Simulation summary

Crystal, Symmetry, System, Theory, Remark, Result
[Sn(NH3)2(H2O)2]²⁺ in aqueous solution, -, "distorted seesaw, singlet", ωB97M-V/SMD//B3LYP-D4 with no outer waters, -, HOMO energy -9.950 eV; lowest unoccupied molecular orbital (LUMO) energy (state may be diffuse) 0.578 eV; solvation energy from a continuum solvent model -905.9 kJ mol⁻¹; μ (center-of-mass origin) 6.44 D
reaction dmap* + H2O* → Hdmap* + OH* on Cu(111), -, "Hdmap: 1-dimethylamino-2-propanol, dmap: 1-dimethylamino-2-propoxide", rev-vdW-DF2, not checked against measurements, ΔE of reaction with adsorbates at infinite separation 0.30 eV
amorphous 1:3:2 indium-gallium-zinc oxide, -, "O atom (bonded to 2 Ga and 1 Zn; 3.92 Å from the defect) at interstitial H (charge +1; as a hydroxyl; nearest metals Ga at 2.4 Å, In at 2.7 Å, In at 2.7 Å, Ga at 3.0 Å and Zn at 3.3 Å)", DFT-r2SCAN, such values missed their lab check; a learned potential made the glass, oxygen-17 quadrupolar coupling C_Q 5.74 MHz; asymmetry parameter η of the electric field gradient tensor 0.29
Nb(110) with 3.3 Cl per nm² on its terrace, -, "etch step *NbCl + *Cl → NbCl2(g) (the Nb is an adatom, and takes Cl from the terrace), 1.23 nm² cell", rev-vdW-DF2//r²SCAN+rVV10, not checked against measurements; its electronic state is in doubt, reaction energy with the products still adsorbed 0.23 eV; reaction energy to the adsorbed product in its lowest form found 0.06 eV
am-InGaZnO4, -, "O atom (neighbours Ga at 1.90 Å (which has 4 O), Zn at 2.14 Å (4 O), In at 2.18 Å (4 O), Zn at 2.22 Å (4 O); 2.51 Å from the defect) at an O vacancy (charge +2; the missing O was bonded to 1 Ga and 3 Zn; nearest metals Zn at 2.1 Å, Zn at 2.1 Å, Ga at 2.1 Å, Zn at 2.3 Å and Ga at 3.1 Å)", DFT-r2SCAN, "such values missed their lab check; a learned potential made the glass; the sign means little, as η is near 1", oxygen-17 quadrupolar coupling C_Q -2.46 MHz; asymmetry parameter η of the electric field gradient tensor 0.99
β-Si3N4, -, "V_N-Al_Si, charge -1, spin 1/2, on the N site with 3 Si at a mean 1.73 Å, about Cs symmetry, nucleus: Si with 3 N at 1.75 to 1.76 Å, 3.02 Å from the atom with the most spin", r²SCAN on HSE06 geometries, -, spin density integrated over the atom's Voronoi cell 0.263 electrons
reaction cyclo[CCCCHCH]* → CCHCHCC* on Sc/Si-terminated ScSi(010) (axes c < a < b), -, -, optB88-vdW//rev-vdW-DF2, not checked against measurements, ΔE of reaction with adsorbates at infinite separation 0.79 eV
GaP, -, "Cu_i center, q = +1", HSE06 (partly with r²SCAN force constants) + T-matrix, not checked against measurements; the defect's scattering is probably a little low; a weak resonance can come from the cell's size, ν_res for phonon scattering 2.0 THz
α-Al2O3, -, "Zr_Al center, charge 0, spin 1/2, about C1 symmetry, nucleus: Al with 6 O at 1.84 to 1.97 Å, 3.57 Å from the atom with the most spin", DD-PBE0 on HSE06 geometries, -, spin density integrated over the atom's Voronoi cell 0.001 electrons
gas-phase dissociation SiPh(OMe)⁺ → SiPh⁺ + OCH3, -, -, ωB97M-V//ωB97X-D3(BJ), not checked against measurements, energy change on dissociation at 0 K 3.34 eV
amorphous Ga-Zn oxide (Ga:Zn = 5:1), -, "O atom (bonded to 2 Ga and 1 Zn; 2.57 Å from the defect) at an O vacancy holding one H (charge +1; as H on metal; the missing O was bonded to 3 Ga; nearest metals Ga at 1.7 Å, Ga at 1.8 Å, Ga at 2.2 Å, Ga at 3.5 Å and Ga at 3.5 Å)", DFT-r2SCAN, such values missed their lab check; a learned potential made the glass, oxygen-17 quadrupolar coupling C_Q 4.08 MHz; asymmetry parameter η of the electric field gradient tensor 0.29
amorphous HfO2 with 6.7 OH per nm², -, "reaction O-H* + HfCl4 → O-HfCl3* + HCl at a full inhibitor layer of hexanethiol (bound by HexSH + OH* → C6H13S* + H2O; 4.2 per nm²), 1.19 nm² cell, gas at 10 Pa", transition-state theory on rev-vdW-DF2//r²SCAN+rVV10, "not checked against measurements; from a constrained structure, not a true saddle; one patch of a glass that a learned potential made; the separated products may be too high; the true top may be higher; with estimated vibrations", "log10 of net reaction events per site per second at 150 °C, disregarding competing reactions -8.8; log10 of net reaction events per site per second at 250 °C, disregarding competing reactions -7.4; log10 of net reaction events per site per second at 350 °C, disregarding competing reactions -6.4"
amorphous AlOF, -, "reaction Al(C2H5)2* + F* + C2H6(g) → Al(C2H5)3* + HF(g) at a top Al atom (originally bonded to 4 F and 2 O), in a rebuilt form of the surface, 1.39 nm² cell", r²SCAN+rVV10, not checked against measurements; a state may be metastable; one site of one small amorphous model, ΔE_rxn for the ligand-uptake step 4.58 eV
monoclinic Ga2O3, -, "As_O center, O site with 4 Ga ligands, mean bond length 2.01 Å, net spin moment 0 μB when the charge is +3 and 1 μB when it is +2, metastable geometry at charge +2", DD-r²SCAN, "it has rearranged away from the named sites; one charge is never the lowest (negative U); the carrier changes its orbital on the way; the host also self-traps holes; such barriers missed their lab check, and real ones can be far lower", "hole capture barrier E_b (classical, CCD, initial charge state q = +2) 0.93 eV"
"Pt(MeCp)Me3 adsorbed on Si0.5Ge0.5(100)-(2×1), with one H on each dimer atom", -, "coverage 0.82 × 10¹⁴ cm⁻², molecular state", RPBE-D3//r²SCAN+rVV10, not checked against measurements; one random arrangement of the alloy, E_ads (negative for stable adsorption) -0.54 eV
gas-phase dissociative electron attachment e⁻ + GeCl2(OiPr) → GeCl(OiPr) + Cl⁻, -, -, ωB97M-V//ωB97X-D3(BJ), not checked against measurements, thermochemical threshold E_th(0 K) -1.78 eV
F-atom loss on electron ionization of gaseous AlF2I (products: AlFI⁺ + F + 2 e⁻), -, -, CCSD(T)//ωB97X-D3(BJ), not checked against measurements, thermochemical threshold E_th(0 K) 14.35 eV
gaseous Ni(CO)3(py), -, py: pyridine, PBE0-D3(BJ), -, distance from the central Ni to the ligand C atom 1.779 Å; distance from the central Ni to the ligand N atom 2.058 Å; partial charge on the central Ni from IAO population analysis 0.65 e; Q_Bader of the central Ni 0.51 e
low-cristobalite SiO2 (101) facet carrying trimethylsilyloxy groups at 2.4/nm² and OH at 2.4/nm², -, "C atom (in a molecule with no bond to the surface; bonded to 2 C and N) of intact adsorbed aniline, surface coverage 0.61 nm⁻²", HSE06 ΔSCF on r²SCAN+rVV10 geometries, not checked against measurements; one of several forms of this termination, C 1s core-level shift relative to C bonded to N and 2 C in gas-phase aniline -0.96 eV
gaseous CFI⁺, -, "doublet, cation of: fluoroiodomethylene", ωB97X-D3(BJ), -, Hirshfeld charge on C 0.26 e; Hirshfeld charge on F 0.14 e; Hirshfeld charge on I 0.59 e; Hirshfeld spin population on the C atom 0.63; Hirshfeld spin population on the F atom 0.12; Hirshfeld spin population on the I atom 0.24
CuAl, C2/m, "Ru_Al center, crystallographic position 2d, occupied by Al in the ideal crystal, for the cell choice having β = 125°", DFT-r2SCAN, -, "ΔV_rel, 240-site supercell 2.2 Å3; nearest defect atom–Cu distance 2.49 Å; net atomic charge of the Ru defect atom from Bader analysis -2.04 e"
CH2C(C)CH2(ads) → CH2C(C)CH(ads) + H(ads) on the Ru(0001) surface, -, -, rev-vdW-DF2, -, "C-H separation at the saddle point for the dissociating bond 1.65 Å; ν_imag of the transition state (magnitude, slab frozen) 827 cm^-1; net QTAIM charge on the adsorbate in the transition state -0.83 e; ΔE_ZPE‡ for the forward reaction -0.16 eV"
gas-phase AsH2⁺ production via e⁻ + AsH2(NCO) → AsH2⁺ + NCO + 2e⁻, -, -, B2GP-PLYP-D3(BJ)//ωB97X-D3(BJ), not checked against measurements, thermochemical threshold E_th(0 K) 12.62 eV
the reaction Mo(HBr)(NH2)Br3* → Mo(NH2)Br3* + HBr* on Mo/N-terminated β-Mo2N(001), -, -, optB88-vdW//rev-vdW-DF2, this method puts whole depositions too far uphill, ΔE of reaction with adsorbates at infinite separation -0.17 eV